Relaxed structures from a DFT study of the reaction O-H* + (O)2Zr(C5H5)(NMe2)* → (O)3Zr(C5H5)* + HNMe2 (later ligand exchange; following O-H* + ZrCp(NMe2)3 → O-Zr(C5H5)(NMe2)2* + HNMe2 and then O-H* + O-Zr(C5H5)(NMe2)2* → (O)2Zr(C5H5)(NMe2)* + HNMe2; the grafted Zr is bonded to three O of the surface) on hydroxylated α-Al2O3(0001), with 15.3 bridging OH per nm²

They can include metastable forms, forms that only their symmetry keeps from distorting, and reference structures, such as a clean host or a free molecule. Many lattices were held, and may come from another functional. Learned potentials proposed many of the starting structures, and made any amorphous part.

A slab (49 Al, 7 C, 30 H, 1 N, 84 O and 1 Zr atoms), relaxed in r2SCAN+rVV10 with the first 35 atoms held:
172
Lattice="12.5758 0 0 -6.2879 10.891 0 0 0 25" pbc="T T F"
Al 0.001 0 6
Al 8.085 1.556 6
Al 3.594 3.112 6
Al -0.897 4.668 6
Al 7.187 6.224 6
Al 2.696 7.78 6
Al -1.796 9.335 6
O 11.002 0.59 6.137
O 1.299 1.069 6.137
O 3.871 1.453 6.137
O 6.511 2.146 6.137
O 9.383 2.625 6.137
O -0.621 3.009 6.137
O 2.019 3.702 6.137
O 4.892 4.181 6.137
O 7.464 4.565 6.137
O -2.472 5.258 6.137
O 0.401 5.737 6.137
O 2.972 6.121 6.137
O 5.612 6.814 6.137
O -4.091 7.293 6.137
O -1.519 7.677 6.137
O 1.121 8.369 6.137
O 3.994 8.848 6.137
O 6.565 9.233 6.137
O -3.37 9.925 6.137
O -0.498 10.404 6.137
O 2.074 10.788 6.137
Al 5.39 1.038 7.002
Al 0.899 2.594 7.002
Al 8.984 4.149 7.002
Al 4.492 5.705 7.002
Al 0.001 7.261 7.002
Al -4.49 8.817 7.002
Al 3.594 10.373 7.002
Al 2.696 0.518 7.277
Al 10.779 2.074 7.279
Al 6.289 3.632 7.279
Al 1.797 5.189 7.278
Al -2.694 6.743 7.278
Al 5.39 8.297 7.281
Al 0.899 9.855 7.278
O 4.272 0.069 8.274
O 6.788 0.562 8.271
O 9.601 0.932 8.276
O -0.214 1.619 8.278
O 2.295 2.116 8.278
O 5.105 2.489 8.276
O 7.87 3.179 8.277
O 10.381 3.674 8.278
O 0.618 4.042 8.275
O 3.374 4.735 8.283
O 5.889 5.226 8.277
O 8.702 5.599 8.28
O -1.116 6.288 8.272
O 1.398 6.783 8.276
O 4.206 7.152 8.283
O 6.973 7.844 8.282
O -3.092 8.337 8.277
O -0.284 8.709 8.275
O 2.48 9.401 8.28
O 4.992 9.891 8.275
O -4.772 10.266 8.278
Al 8.087 1.555 9.149
Al 3.593 3.113 9.146
Al -0.892 4.67 9.138
Al -1.794 9.336 9.147
Al -6.284 10.883 9.147
Al 7.188 6.22 9.154
Al 2.692 7.779 9.162
Al 5.389 1.042 9.601
Al 0.895 2.592 9.605
Al 8.98 4.15 9.607
Al 4.484 5.71 9.613
Al -0.002 7.263 9.603
Al -4.487 8.807 9.611
Al 3.59 10.366 9.606
O 8.359 0.126 10.45
O -0.631 3.223 10.446
O 0.203 5.634 10.447
O -0.693 10.304 10.436
O 11.192 0.469 10.461
O 1.116 0.964 10.465
O 3.867 1.683 10.457
O 6.694 2.038 10.46
O 9.193 2.517 10.457
O 2.191 3.585 10.479
O 4.705 4.076 10.459
O 7.466 4.788 10.463
O -2.286 5.149 10.476
O 2.96 6.341 10.479
O 5.801 6.699 10.467
O 8.308 7.182 10.475
O -1.519 7.879 10.465
O 1.307 8.259 10.462
O 3.812 8.738 10.462
O 6.57 9.454 10.461
O -3.184 9.805 10.466
Al 2.704 0.516 11.37
Al 10.772 2.057 11.365
Al 6.294 3.631 11.382
Al 1.772 5.184 11.396
Al -2.671 6.727 11.42
Al 5.395 8.296 11.386
Al 0.899 9.866 11.377
Al 12.564 0.015 11.715
Al 8.058 1.569 11.723
Al 3.581 3.137 11.705
Al -0.936 4.66 11.689
Al 7.173 6.246 11.72
Al 2.678 7.797 11.742
Al -1.806 9.352 11.71
O 9.605 1.08 12.548
H -0.075 8.013 12.5
O 6.907 0.45 12.57
H 4.856 0.574 12.629
O -0.416 1.546 12.616
O 2.47 2.009 12.642
H 0.337 2.163 12.616
O 5.115 2.666 12.563
O 7.664 3.094 12.626
O 10.51 3.52 12.583
H 8.426 3.701 12.646
O 0.562 4.344 12.633
O 3.162 4.651 12.608
O 6.053 5.109 12.612
H 3.882 5.306 12.65
O 8.709 5.766 12.58
O 4.231 7.319 12.559
O 6.773 7.767 12.627
O -2.89 8.192 12.624
H 7.527 8.383 12.646
O -0.259 8.959 12.556
O 2.292 9.343 12.601
O 5.157 9.779 12.61
H 3.043 9.961 12.614
O -4.753 10.439 12.561
O -2.213 10.882 12.608
O -1.265 6.139 12.749
O 1.576 6.709 12.675
H 7.166 0.091 13.422
H 2.962 1.637 13.382
H -1.659 3.209 13.396
H 6.478 4.809 13.421
H -2.428 7.894 13.414
H 5.556 9.479 13.431
H 9.763 1.314 13.463
H 5.291 2.934 13.466
H 8.865 6.053 13.48
H 4.367 7.559 13.476
H -4.585 10.699 13.467
H 1.929 3.739 14.046
Zr 0.362 5.89 13.951
H -0.007 2.709 14.805
H -1.402 8.563 14.833
H 1.231 8.867 14.758
N 1.627 4.016 14.985
H 3.476 4.939 15.307
C -0.693 7.904 15.313
C 0.701 8.107 15.316
C 0.79 2.938 15.515
H 1.368 2.015 15.665
C 2.827 4.211 15.798
H 3.382 3.269 15.917
C -0.977 6.732 16.054
C 1.288 7.065 16.064
H 2.346 6.94 16.248
H -1.958 6.319 16.25
H 0.358 3.227 16.477
C 0.251 6.217 16.527
H 2.562 4.575 16.794
H 0.369 5.34 17.149

A slab (49 Al, 7 C, 30 H, 1 N, 84 O and 1 Zr atoms), relaxed in r2SCAN+rVV10 with the first 35 atoms held:
172
Lattice="12.5758 0 0 -6.2879 10.891 0 0 0 25" pbc="T T F"
Al 0.001 0 6
Al 8.085 1.556 6
Al 3.594 3.112 6
Al -0.897 4.668 6
Al 7.187 6.224 6
Al 2.696 7.78 6
Al -1.796 9.335 6
O 11.002 0.59 6.137
O 1.299 1.069 6.137
O 3.871 1.453 6.137
O 6.511 2.146 6.137
O 9.383 2.625 6.137
O -0.621 3.009 6.137
O 2.019 3.702 6.137
O 4.892 4.181 6.137
O 7.464 4.565 6.137
O -2.472 5.258 6.137
O 0.401 5.737 6.137
O 2.972 6.121 6.137
O 5.612 6.814 6.137
O -4.091 7.293 6.137
O -1.519 7.677 6.137
O 1.121 8.369 6.137
O 3.994 8.848 6.137
O 6.565 9.233 6.137
O -3.37 9.925 6.137
O -0.498 10.404 6.137
O 2.074 10.788 6.137
Al 5.39 1.038 7.002
Al 0.899 2.594 7.002
Al 8.984 4.149 7.002
Al 4.492 5.705 7.002
Al 0.001 7.261 7.002
Al -4.49 8.817 7.002
Al 3.594 10.373 7.002
Al 2.696 0.518 7.276
Al 10.78 2.074 7.279
Al 6.289 3.632 7.278
Al 1.797 5.189 7.28
Al -2.694 6.742 7.279
Al 5.389 8.297 7.281
Al 0.899 9.855 7.278
O 4.271 0.07 8.269
O 6.789 0.564 8.269
O 9.602 0.933 8.274
O -0.214 1.621 8.278
O 2.296 2.119 8.278
O 5.106 2.49 8.274
O 7.871 3.18 8.277
O 10.383 3.673 8.28
O 0.617 4.043 8.278
O 3.372 4.736 8.285
O 5.888 5.226 8.276
O 8.703 5.599 8.281
O -1.113 6.286 8.276
O 1.397 6.781 8.28
O 4.203 7.152 8.286
O 6.972 7.843 8.281
O -3.092 8.336 8.275
O -0.283 8.708 8.273
O 2.48 9.401 8.28
O 4.993 9.891 8.274
O -4.772 10.265 8.275
Al 8.089 1.556 9.148
Al 3.594 3.114 9.147
Al -0.891 4.668 9.144
Al -1.792 9.337 9.14
Al -6.283 10.884 9.144
Al 7.185 6.219 9.153
Al 2.691 7.779 9.167
Al 5.389 1.046 9.598
Al 0.9 2.592 9.605
Al 8.981 4.152 9.607
Al 4.476 5.712 9.616
Al 0 7.259 9.605
Al -4.488 8.806 9.609
Al 3.593 10.365 9.604
O 8.364 0.131 10.445
O -0.692 10.308 10.425
O 11.192 0.468 10.457
O 1.118 0.958 10.458
O 3.867 1.685 10.451
O 6.697 2.04 10.458
O 9.196 2.521 10.458
O -0.621 3.224 10.458
O 2.183 3.588 10.489
O 4.703 4.075 10.454
O 7.464 4.789 10.461
O -2.283 5.143 10.481
O 0.206 5.632 10.47
O 2.952 6.346 10.49
O 5.798 6.699 10.466
O 8.306 7.181 10.473
O -1.522 7.877 10.458
O 1.307 8.26 10.461
O 3.81 8.738 10.463
O 6.568 9.451 10.458
O -3.181 9.805 10.458
Al 2.709 0.514 11.366
Al 10.774 2.054 11.362
Al 6.29 3.631 11.379
Al 1.773 5.187 11.434
Al -2.676 6.726 11.415
Al 5.39 8.294 11.387
Al 0.905 9.877 11.361
Al 12.568 0.007 11.709
Al 8.06 1.575 11.723
Al 3.572 3.141 11.706
Al -0.927 4.654 11.699
Al 7.169 6.245 11.719
Al -1.802 9.348 11.695
Al 2.67 7.798 11.754
H -0.025 8.023 12.466
O -0.244 8.961 12.518
O 6.912 0.454 12.571
H 4.859 0.57 12.627
O 9.608 1.085 12.55
O -0.405 1.542 12.598
O 2.463 1.996 12.616
H 0.35 2.155 12.569
O 5.111 2.664 12.556
O 7.661 3.097 12.626
O 10.534 3.511 12.606
O 3.171 4.667 12.592
O 6.046 5.11 12.607
H 3.896 5.315 12.629
O 8.705 5.762 12.577
O 4.227 7.322 12.561
O 6.771 7.766 12.627
O -2.892 8.197 12.617
H 7.524 8.383 12.642
O 2.293 9.353 12.6
O 5.157 9.78 12.607
H 3.049 9.965 12.611
O -4.748 10.429 12.553
O -2.206 10.872 12.604
H 8.415 3.713 12.652
O 0.561 4.375 12.707
O -1.292 6.147 12.735
O 1.555 6.733 12.716
H 7.195 0.071 13.406
H 2.921 1.648 13.388
H -1.576 3.176 13.378
H 6.458 4.813 13.423
H -2.448 7.922 13.426
H 5.543 9.48 13.434
H 9.758 1.351 13.458
H 5.308 2.896 13.463
H 8.866 6.046 13.478
H 4.371 7.542 13.482
H -4.564 10.663 13.463
Zr 0.279 5.94 13.964
H 0.77 2.421 14.452
H 2.95 3.648 14.504
H -1.186 8.98 14.573
H 1.406 8.762 15.059
C -0.738 8.205 15.175
C 0.523 2.866 15.412
H -0.562 3.007 15.465
C 2.662 3.988 15.496
N 1.2 4.163 15.525
C 0.639 8.111 15.459
H 3.149 4.951 15.665
H -2.462 6.927 15.781
C -1.397 7.128 15.801
H 0.822 2.184 16.22
H 2.989 3.277 16.267
C 0.835 6.983 16.284
H 0.971 4.542 16.436
C -0.431 6.371 16.493
H 1.78 6.667 16.708
H -0.649 5.512 17.118

A slab (49 Al, 7 C, 30 H, 1 N, 84 O and 1 Zr atoms), relaxed in r2SCAN+rVV10 with the first 35 atoms held:
172
Lattice="12.5758 0 0 -6.2879 10.891 0 0 0 25" pbc="T T F"
Al 0.001 0 6
Al 8.085 1.556 6
Al 3.594 3.112 6
Al -0.897 4.668 6
Al 7.187 6.224 6
Al 2.696 7.78 6
Al -1.796 9.335 6
O 11.002 0.59 6.137
O 1.299 1.069 6.137
O 3.871 1.453 6.137
O 6.511 2.146 6.137
O 9.383 2.625 6.137
O -0.621 3.009 6.137
O 2.019 3.702 6.137
O 4.892 4.181 6.137
O 7.464 4.565 6.137
O -2.472 5.258 6.137
O 0.401 5.737 6.137
O 2.972 6.121 6.137
O 5.612 6.814 6.137
O -4.091 7.293 6.137
O -1.519 7.677 6.137
O 1.121 8.369 6.137
O 3.994 8.848 6.137
O 6.565 9.233 6.137
O -3.37 9.925 6.137
O -0.498 10.404 6.137
O 2.074 10.788 6.137
Al 5.39 1.038 7.002
Al 0.899 2.594 7.002
Al 8.984 4.149 7.002
Al 4.492 5.705 7.002
Al 0.001 7.261 7.002
Al -4.49 8.817 7.002
Al 3.594 10.373 7.002
Al 2.696 0.518 7.279
Al 10.78 2.073 7.278
Al 6.289 3.631 7.279
Al 1.798 5.187 7.277
Al -2.695 6.744 7.278
Al 5.39 8.298 7.28
Al 0.898 9.855 7.279
O 4.273 0.069 8.276
O 6.787 0.562 8.274
O 9.6 0.932 8.277
O -0.215 1.621 8.278
O 2.295 2.118 8.278
O 5.107 2.49 8.276
O 7.87 3.179 8.28
O 10.381 3.671 8.277
O 0.615 4.043 8.275
O 3.375 4.735 8.281
O 5.889 5.226 8.277
O 8.702 5.598 8.28
O -1.114 6.288 8.276
O 1.396 6.781 8.278
O 4.207 7.154 8.278
O 6.973 7.844 8.28
O -3.091 8.337 8.278
O -0.285 8.709 8.276
O 2.48 9.402 8.278
O 4.993 9.893 8.274
O -4.771 10.265 8.276
Al 3.596 3.113 9.15
Al -0.894 4.667 9.132
Al -6.284 10.884 9.147
Al 8.085 1.554 9.154
Al 7.188 6.221 9.152
Al 2.694 7.78 9.154
Al -1.793 9.337 9.152
Al 5.386 1.043 9.606
Al 0.897 2.588 9.605
Al 8.975 4.148 9.607
Al 4.488 5.71 9.609
Al 0 7.262 9.603
Al -4.487 8.812 9.61
Al 3.59 10.371 9.605
O -0.691 10.304 10.447
O 8.36 0.129 10.454
O 11.189 0.469 10.462
O 1.113 0.958 10.458
O 3.864 1.686 10.454
O 6.693 2.038 10.464
O 9.194 2.519 10.463
O -0.628 3.22 10.454
O 2.185 3.595 10.476
O 4.699 4.078 10.461
O 7.462 4.788 10.463
O -2.289 5.145 10.471
O 0.206 5.623 10.462
O 2.965 6.349 10.464
O 5.802 6.701 10.462
O 8.306 7.184 10.47
O -1.517 7.883 10.467
O 1.304 8.268 10.457
O 3.815 8.741 10.456
O 6.57 9.454 10.459
O -3.181 9.809 10.465
Al 2.703 0.519 11.381
Al 10.771 2.049 11.376
Al 6.285 3.63 11.388
Al 1.797 5.193 11.386
Al -2.685 6.736 11.409
Al 5.401 8.297 11.387
Al 0.901 9.871 11.388
Al 12.565 0.014 11.716
Al 8.055 1.571 11.729
Al 3.566 3.141 11.716
Al -0.945 4.639 11.673
Al 7.166 6.243 11.718
Al 2.695 7.816 11.725
Al -1.807 9.363 11.719
H -0.073 8.008 12.397
O 4.233 7.32 12.548
O 6.912 0.445 12.583
H 4.831 0.598 12.649
O 9.603 1.087 12.558
O -0.415 1.541 12.618
O 2.427 2.009 12.583
H 0.353 2.14 12.636
O 5.103 2.665 12.562
O 7.656 3.094 12.629
O 10.525 3.521 12.604
O 3.145 4.662 12.612
O 6.041 5.112 12.605
O 8.703 5.767 12.577
O 1.572 6.736 12.619
O 6.774 7.766 12.625
O -2.912 8.211 12.617
H 7.526 8.384 12.644
O -0.263 8.935 12.585
O 2.294 9.345 12.6
O 5.152 9.778 12.603
H 3.039 9.97 12.62
O -4.757 10.433 12.561
O -2.22 10.884 12.614
H 8.411 3.708 12.657
O 0.548 4.345 12.709
H 3.871 5.309 12.657
O -1.305 6.178 12.682
H 7.191 0.076 13.426
H 2.789 1.738 13.432
H -1.599 3.201 13.391
H 6.435 4.82 13.431
H -2.488 7.97 13.447
H 5.535 9.488 13.435
H 9.76 1.336 13.469
H 5.273 2.899 13.475
H 8.846 6.064 13.476
H 4.371 7.529 13.473
H -4.583 10.689 13.468
Zr 0.29 5.953 13.822
H 0.937 2.427 14.865
H 3.154 3.596 14.857
H 1.712 0.925 15.402
H 3.932 2.078 15.373
H 1.696 8.265 15.542
H -0.963 8.482 15.452
C 3.414 2.99 15.733
C -0.416 7.592 15.737
C 1.275 1.883 15.752
C 0.993 7.481 15.792
H -2.024 6.09 16.105
C -0.969 6.331 16.061
C 1.313 6.152 16.158
H 4.119 3.559 16.345
C 0.1 5.434 16.319
H 2.304 5.734 16.28
H 0.403 1.647 16.366
N 2.211 2.703 16.499
H 0.028 4.395 16.61
H 2.461 2.236 17.364

A slab (49 Al, 5 C, 23 H, 84 O and 1 Zr atoms), relaxed in r2SCAN+rVV10 with the first 35 atoms held:
162
Lattice="12.5758 0 0 -6.2879 10.891 0 0 0 25" pbc="T T F"
Al 0.001 0 6
Al 8.085 1.556 6
Al 3.594 3.112 6
Al -0.897 4.668 6
Al 7.187 6.224 6
Al 2.696 7.78 6
Al -1.796 9.335 6
O 11.002 0.59 6.137
O 1.299 1.069 6.137
O 3.871 1.453 6.137
O 6.511 2.146 6.137
O 9.383 2.625 6.137
O -0.621 3.009 6.137
O 2.019 3.702 6.137
O 4.892 4.181 6.137
O 7.464 4.565 6.137
O -2.472 5.258 6.137
O 0.401 5.737 6.137
O 2.972 6.121 6.137
O 5.612 6.814 6.137
O -4.091 7.293 6.137
O -1.519 7.677 6.137
O 1.121 8.369 6.137
O 3.994 8.848 6.137
O 6.565 9.233 6.137
O -3.37 9.925 6.137
O -0.498 10.404 6.137
O 2.074 10.788 6.137
Al 5.39 1.038 7.002
Al 0.899 2.594 7.002
Al 8.984 4.149 7.002
Al 4.492 5.705 7.002
Al 0.001 7.261 7.002
Al -4.49 8.817 7.002
Al 3.594 10.373 7.002
Al 2.696 0.519 7.279
Al 10.779 2.073 7.278
Al 6.289 3.631 7.279
Al 1.799 5.187 7.277
Al -2.695 6.744 7.278
Al 5.39 8.298 7.28
Al 0.898 9.855 7.279
O 4.274 0.069 8.277
O 6.787 0.561 8.274
O 9.6 0.933 8.277
O -0.215 1.621 8.279
O 2.295 2.118 8.279
O 5.106 2.49 8.277
O 7.87 3.178 8.28
O 10.38 3.671 8.277
O 0.616 4.043 8.275
O 3.374 4.734 8.281
O 5.889 5.227 8.277
O 8.701 5.598 8.279
O -1.114 6.288 8.275
O 1.396 6.781 8.278
O 4.207 7.154 8.278
O 6.973 7.845 8.279
O -3.09 8.337 8.278
O -0.285 8.709 8.276
O 2.479 9.402 8.278
O 4.992 9.894 8.274
O -4.771 10.266 8.276
Al -0.895 4.667 9.13
Al -6.283 10.884 9.148
Al 8.085 1.554 9.154
Al 3.596 3.112 9.152
Al 7.188 6.222 9.152
Al 2.694 7.78 9.153
Al -1.793 9.337 9.153
Al 5.386 1.042 9.608
Al 0.897 2.588 9.606
Al 8.974 4.147 9.607
Al 4.488 5.71 9.61
Al 0 7.262 9.602
Al -4.486 8.813 9.61
Al 3.59 10.372 9.606
O -0.689 10.302 10.45
O 8.359 0.128 10.454
O 11.19 0.471 10.463
O 1.114 0.96 10.461
O 3.864 1.686 10.458
O 6.692 2.037 10.466
O 9.193 2.519 10.464
O -0.629 3.221 10.452
O 2.185 3.594 10.476
O 4.699 4.079 10.462
O 7.462 4.788 10.462
O -2.29 5.146 10.468
O 0.207 5.625 10.461
O 2.965 6.349 10.464
O 5.802 6.702 10.461
O 8.306 7.184 10.469
O -1.517 7.883 10.468
O 1.303 8.267 10.459
O 3.816 8.741 10.453
O 6.57 9.455 10.458
O -3.181 9.809 10.464
Al 2.704 0.52 11.384
Al 10.771 2.05 11.379
Al 6.285 3.63 11.389
Al 1.799 5.19 11.384
Al -2.687 6.736 11.406
Al 5.402 8.299 11.384
Al 0.901 9.869 11.391
Al -0.011 0.017 11.718
Al 8.053 1.57 11.73
Al 3.565 3.143 11.722
Al -0.948 4.639 11.667
Al 7.165 6.243 11.718
Al 2.699 7.817 11.724
Al -1.807 9.363 11.721
H -0.081 7.999 12.381
O 4.237 7.321 12.546
O 6.91 0.442 12.583
O 9.602 1.086 12.557
O -0.418 1.541 12.622
O 2.427 2.01 12.593
O 5.102 2.667 12.568
O 7.656 3.094 12.63
O 10.524 3.523 12.602
O 3.144 4.662 12.613
O 6.043 5.111 12.606
O 8.702 5.767 12.574
O 1.581 6.742 12.631
O 6.775 7.767 12.623
O -2.917 8.213 12.613
H 7.529 8.383 12.639
O -0.265 8.923 12.592
O 2.295 9.345 12.598
O 5.153 9.778 12.601
H 3.038 9.972 12.62
O -4.757 10.432 12.561
O -2.219 10.883 12.615
H 4.831 0.598 12.652
H 0.346 2.143 12.661
H 8.413 3.706 12.655
O 0.548 4.347 12.694
H 3.868 5.311 12.659
O -1.308 6.181 12.68
H 7.181 0.08 13.431
H 2.792 1.749 13.443
H -1.603 3.212 13.395
H 6.446 4.821 13.43
H -2.505 7.979 13.45
H 5.538 9.485 13.431
H 9.764 1.327 13.47
H 5.268 2.926 13.475
H 8.849 6.058 13.475
H 4.372 7.538 13.469
H -4.58 10.678 13.469
Zr 0.29 5.945 13.81
H -1.936 5.134 16.041
C -0.609 6.926 16.047
H -1.308 7.752 15.996
H 0.359 3.734 16.149
C 0.27 4.812 16.127
C -0.938 5.55 16.075
C 1.345 5.737 16.148
C 0.803 7.042 16.095
H 1.365 7.966 16.068
H 2.398 5.483 16.171

A slab (49 Al, 5 C, 23 H, 84 O and 1 Zr atoms), relaxed in r2SCAN+rVV10 with the first 35 atoms held:
162
Lattice="12.5758 0 0 -6.2879 10.891 0 0 0 25" pbc="T T F"
Al 0.001 0 6
Al 8.085 1.556 6
Al 3.594 3.112 6
Al -0.897 4.668 6
Al 7.187 6.224 6
Al 2.696 7.78 6
Al -1.796 9.335 6
O 11.002 0.59 6.137
O 1.299 1.069 6.137
O 3.871 1.453 6.137
O 6.511 2.146 6.137
O 9.383 2.625 6.137
O -0.621 3.009 6.137
O 2.019 3.702 6.137
O 4.892 4.181 6.137
O 7.464 4.565 6.137
O -2.472 5.258 6.137
O 0.401 5.737 6.137
O 2.972 6.121 6.137
O 5.612 6.814 6.137
O -4.091 7.293 6.137
O -1.519 7.677 6.137
O 1.121 8.369 6.137
O 3.994 8.848 6.137
O 6.565 9.233 6.137
O -3.37 9.925 6.137
O -0.498 10.404 6.137
O 2.074 10.788 6.137
Al 5.39 1.038 7.002
Al 0.899 2.594 7.002
Al 8.984 4.149 7.002
Al 4.492 5.705 7.002
Al 0.001 7.261 7.002
Al -4.49 8.817 7.002
Al 3.594 10.373 7.002
Al 2.696 0.519 7.279
Al 10.779 2.073 7.278
Al 6.289 3.631 7.279
Al 1.799 5.187 7.277
Al -2.695 6.744 7.278
Al 5.39 8.298 7.28
Al 0.898 9.855 7.279
O 4.274 0.069 8.277
O 6.787 0.561 8.275
O 9.6 0.933 8.277
O -0.214 1.621 8.279
O 2.295 2.118 8.279
O 5.106 2.489 8.277
O 7.87 3.178 8.28
O 10.381 3.671 8.277
O 0.616 4.043 8.274
O 3.374 4.734 8.281
O 5.889 5.227 8.276
O 8.701 5.598 8.279
O -1.114 6.288 8.275
O 1.396 6.781 8.278
O 4.207 7.154 8.278
O 6.974 7.845 8.279
O -3.09 8.337 8.278
O -0.285 8.709 8.276
O 2.48 9.402 8.278
O 4.993 9.894 8.274
O -4.771 10.266 8.276
Al -0.894 4.667 9.129
Al -6.283 10.885 9.148
Al 8.085 1.554 9.154
Al 3.596 3.112 9.152
Al 7.188 6.222 9.152
Al 2.694 7.78 9.153
Al -1.793 9.337 9.153
Al 5.386 1.042 9.608
Al 0.897 2.587 9.606
Al 8.974 4.147 9.607
Al 4.488 5.71 9.609
Al 0 7.263 9.601
Al -4.486 8.813 9.61
Al 3.59 10.372 9.606
O -0.689 10.301 10.45
O 8.359 0.129 10.454
O 11.19 0.471 10.463
O 1.114 0.96 10.461
O 3.864 1.686 10.459
O 6.692 2.037 10.466
O 9.194 2.519 10.464
O -0.629 3.221 10.452
O 2.185 3.594 10.476
O 4.699 4.079 10.461
O 7.462 4.788 10.462
O -2.29 5.147 10.468
O 0.206 5.625 10.46
O 2.965 6.349 10.462
O 5.803 6.702 10.461
O 8.306 7.185 10.469
O -1.517 7.884 10.468
O 1.303 8.268 10.459
O 3.816 8.741 10.453
O 6.571 9.456 10.458
O -3.181 9.81 10.465
Al 2.704 0.52 11.384
Al 10.771 2.05 11.379
Al 6.285 3.63 11.388
Al 1.799 5.191 11.382
Al -2.687 6.737 11.407
Al 5.402 8.299 11.384
Al 0.902 9.869 11.391
Al -0.011 0.017 11.718
Al 8.054 1.57 11.73
Al 3.565 3.143 11.722
Al -0.949 4.639 11.667
Al 7.165 6.243 11.717
Al 2.699 7.817 11.723
Al -1.807 9.363 11.72
H -0.08 7.999 12.381
O 4.237 7.321 12.546
O 6.909 0.442 12.583
O 9.601 1.086 12.558
O -0.417 1.541 12.623
O 2.427 2.01 12.594
O 5.103 2.667 12.567
O 7.656 3.094 12.63
O 10.524 3.523 12.602
O 3.144 4.662 12.612
O 6.043 5.111 12.606
O 8.702 5.767 12.575
O 1.581 6.742 12.628
O 6.775 7.767 12.623
O -2.917 8.213 12.614
H 7.528 8.384 12.64
O -0.265 8.923 12.593
O 2.295 9.345 12.598
O 5.153 9.778 12.601
H 3.038 9.973 12.62
O -4.757 10.433 12.561
O -2.219 10.883 12.615
H 4.832 0.598 12.651
H 0.347 2.143 12.661
H 8.413 3.706 12.656
O 0.549 4.347 12.691
H 3.868 5.311 12.659
O -1.308 6.18 12.681
H 7.18 0.081 13.431
H 2.795 1.748 13.442
H -1.602 3.212 13.394
H 6.447 4.82 13.429
H -2.503 7.98 13.449
H 5.536 9.485 13.432
H 9.762 1.33 13.47
H 5.272 2.923 13.474
H 8.845 6.063 13.476
H 4.372 7.536 13.469
H -4.581 10.681 13.469
Zr 0.293 5.944 13.808
H -1.259 7.746 16.03
H 0.383 3.715 16.123
C 0.301 4.795 16.114
H -1.903 5.131 16.063
C -0.902 5.542 16.084
H 2.433 5.45 16.129
C 1.383 5.711 16.126
C -0.564 6.915 16.062
C 0.849 7.02 16.092
H 1.417 7.941 16.06
